Q: What does r2SCAN+rVV10 give for a neutral Ta-on-Ni antisite (12-fold site) in TaNi7As2 (I4/mmm) (50-atom cell, from the pure elements)?
A: The formation energy is 1.14 eV.

Task: estimate the r2SCAN+rVV10 result for a neutral missing Pt atom (v<sub>Pt</sub>) (14-fold site) in magnesium platinum boride (Mg<sub>2</sub>Pt<sub>6</sub>B) (P4/mmm) (36-atom supercell, referenced to the pure elements).
Answer: formation energy 0.50 eV

Task: estimate the PET-OMat-S (machine-learned potential) result for neutral Zr on the Pt site (Zr<sub>Pt</sub>) (next to 3 Se and 3 Te) in ZrPt<sub>2</sub>Se<sub>4</sub>Te<sub>2</sub> (P3m1) (36-atom supercell, referenced to the pure elements) (remark: doubtful: it includes the strain energy of another functional's geometry).
Answer: formation energy -1.20 eV

Q: What does GGA-PBEsol give for a neutral missing P atom (v<sub>P</sub>) (site 6 of 7) in Ga<sub>4</sub>B<sub>3</sub>P<sub>7</sub> (Cm) (42-atom supercell, referenced to the pure elements)?
A: The formation energy is 2.68 eV.

Q: What does SOGGA give for a neutral Sb vacancy (6-fold site) in Sb3Te2 (R-3m) (65-atom cell, Te-rich) (remark: doubtful: it includes the strain energy of another functional's geometry)?
A: The formation energy is 2.24 eV.

Task: estimate the GGA-PBEsol result for a neutral Bi interstitial (Bi<sub>i</sub>) in Ca-Bi compound CaBi (P4/mmm) (Bi-rich limit, 32-atom supercell) (remark: doubtful).
Answer: formation energy 1.62 eV

Q: What does rev-vdW-DF2 give for a neutral interstitial H atom (H<sub>i</sub>) in barium rhodium antimonide (Ba<sub>6</sub>RhSb<sub>2</sub>) (P31m) (27-atom supercell, referenced to the pure elements) (remark: doubtful: it includes the strain energy of another functional's geometry)?
A: The formation energy is -0.66 eV.

Q: What does vdW-DF-cx give for a neutral interstitial Li atom (Li<sub>i</sub>) in mercury barium copper oxide (HgBa<sub>2</sub>CuO<sub>4</sub>) (P4/mmm) (32-atom supercell, referenced to the pure elements) (remark: doubtful: it includes the strain energy of another functional's geometry)?
A: The formation energy is -0.86 eV.

Task: estimate the GGA-PBEsol result for a neutral Li interstitial in KInP (C2/m) (36-atom cell, from the pure elements) (remark: doubtful).
Answer: formation energy 0.64 eV

Task: estimate the HSE result for a neutral Ag-on-Ni antisite in ZrNi4Ag (F-43m) (24-atom cell, from the pure elements) (remark: doubtful: it includes the strain energy of another functional's geometry).
Answer: formation energy 1.19 eV

Q: What does MACE-MPA-0 (machine-learned potential) give for a neutral H interstitial in SnGe6 (R-3m) (42-atom cell, Ge-rich)?
A: The formation energy is 0.88 eV.

Q: What does PET-MAD-S 1.6 (machine-learned potential) give for a neutral missing Te atom (v<sub>Te</sub>) in Sc<sub>5</sub>SbTe<sub>4</sub> (I4/m) (30-atom supercell, referenced to the pure elements)?
A: The formation energy is 3.18 eV.

Task: estimate the GGA-PBEsol result for a neutral Pt-on-Te antisite in PtSnTe (Pca21) (24-atom cell, from the pure elements).
Answer: formation energy 1.97 eV

Task: estimate the GGA-PBEsol result for neutral Hf on the Ti site (Hf<sub>Ti</sub>) in Hf-Ti-Zn compound HfTi<sub>2</sub>Zn<sub>3</sub> (P4/mmm) (24-atom supercell, referenced to the pure elements).
Answer: formation energy 0.07 eV

Task: estimate the PET-OMat-S (machine-learned potential) result for a neutral missing Te atom (v<sub>Te</sub>) (site 2 of 4) in TaMo<sub>3</sub>S<sub>4</sub>Te<sub>4</sub> (Pm) (24-atom supercell, referenced to the pure elements) (remark: doubtful: it includes the strain energy of another functional's geometry).
Answer: formation energy 1.88 eV

Q: What does HSE give for a neutral vanadium interstitial in vanadium phosphide (V<sub>5</sub>P<sub>3</sub>) (P6<sub>3</sub>/mcm) (P-rich limit, 32-atom supercell) (remark: doubtful: it includes the strain energy of another functional's geometry)?
A: The formation energy is 3.00 eV.

Q: What does GGA-PBEsol give for a neutral missing Mn atom (v<sub>Mn</sub>) in Mn-Ag-Al compound MnAgAl<sub>2</sub> (P4/mmm) (32-atom supercell, referenced to the pure elements)?
A: The formation energy is 0.95 eV.

Q: What does MACE-MPA-0+D3(BJ) (machine-learned potential) give for a neutral missing O atom (v<sub>O</sub>) (site 3 of 4) in O<sub>2</sub>I (P2<sub>1</sub>/c) (O-rich limit, 24-atom supercell)?
A: The formation energy is 1.29 eV.

Task: estimate the TM result for a neutral O vacancy (4-fold site) in Ba2BiNbO6 (I4/m) (40-atom cell, from the pure elements) (remark: doubtful: it includes the strain energy of another functional's geometry).
Answer: formation energy 4.17 eV

Task: estimate the MACE-MPA-0 (machine-learned potential) result for neutral Ca on the La site (Ca<sub>La</sub>) in Ca-La-Pt-Sn compound CaLaPt<sub>4</sub>Sn<sub>2</sub> (P-6m2) (32-atom supercell, referenced to the pure elements).
Answer: formation energy 0.76 eV

Q: What does GGA-PBEsol give for neutral Ag on the Ge site (Ag<sub>Ge</sub>) in calcium silver germanide (Ca<sub>4</sub>Ag<sub>3</sub>Ge) (R-3m) (32-atom supercell, referenced to the pure elements)?
A: The formation energy is 0.97 eV.

Q: What does HSE06+D3(BJ) give for a neutral S vacancy (site 2 of 3) in In8Te2Se3S3 (Pm) (32-atom cell, from the pure elements) (remark: doubtful: it includes the strain energy of another functional's geometry)?
A: The formation energy is 3.18 eV.

Q: What does GGA-PBEsol give for neutral Au on the Y site (Au<sub>Y</sub>) (4-fold site) in Y-Rh-Au compound Y<sub>5</sub>Rh<sub>2</sub>Au (Fmmm) (32-atom supercell, referenced to the pure elements)?
A: The formation energy is -0.81 eV.

Q: What does BEEF-vdW give for a neutral missing Pd atom (v<sub>Pd</sub>) (site 3 of 5) in Sc-Pd-Au compound ScPd<sub>14</sub>Au (P4/mmm) (32-atom supercell, referenced to the pure elements) (remark: doubtful: it includes the strain energy of another functional's geometry)?
A: The formation energy is 1.17 eV.